| Crystal | Space group | Theory | Formation energy [eV per atom] |
|---|---|---|---|
| tetragonal scandium platinum silicide ScPt2Si2 | P4/nmm, tetragonal | r²SCAN | -1.02 |